Computed values

Crystal	System	Theory	min. optical phonon freq. at Γ (imag. as negative) [cm-1]
TiGePTe2	sheet, -1% biaxial strain in its plane	PET-OMat-S (machine-learned potential)	22.29